Calculations on substitutional Ga on Ge site 5 (5 Ti, 1 Ge and 1 Si neighbors) in the amorphous Ti0.33(Si,Ge)0.67 contact film on Si0.5Ge0.5 (sample 2) with r2SCAN (our DFT code, unrelaxed) yield a segregation energy relative to the bulk of -0.415 eV and an electron injection barrier shift of 0.0706 eV.

Calculations on the Ru (10-14) GB (configuration 2, 2× supercell) with a vacancy at its compressed site with LDA (CP2K, on a learned potential's structure) yield an area-specific resistance (ASR) of 0.6366 fΩ m².

Calculations on the B-for-Si substitution in layer 1 of a-Co0.50Si0.50/Si interface sample 1 (site 2, NN: 3 Co + 4 Si) with a tunnelling model on HSE06+SOC yield a log10 of the specific contact resistivity in Ω·cm² of -8.94.

With DFT (r2SCAN), we obtain for S for Ge in plane 1 (site 4, with 1 Ti, 1 Ge and 2 Si as neighbours) at a contact of amorphous Ti0.50(Si,Ge)0.50 on Si0.5Ge0.5, sample 15 an excess volume introduced by the dopant of -5.41 Å3, an E_res after dopant removal of 0.33 eV and a magnitude of the residual volume change after removing the dopant of 6.1 Å3.